## BaZnIn (C2/m)
DFT-HSE06 results
N(E) within ~0.4 eV of E_F: 0.590 states/eV per atom

## Ta3Ni2 (I4/mmm, No. 139), neutral Ta-on-Ni antisite defect, supercell of 25 atoms, under tantalum-rich conditions
DFT (LDA) results
remark: doubtful: it includes the strain energy of another functional's geometry
E_form: 0.74 eV